Calculated properties

Within DFT-r2SCAN, SrCu9Au4 (space group I4/mcm) is found to have an electrical resistivity of a square nanowire 8 nm wide at 300 K (r2SCAN) of 23.7 micro-ohm cm.
Within DFT-r2SCAN, LaCu2Al3 (space group P6/mmm) is found to have an electrical resistivity of a square nanowire 8 nm wide at 300 K (r2SCAN) of 31.7 micro-ohm cm.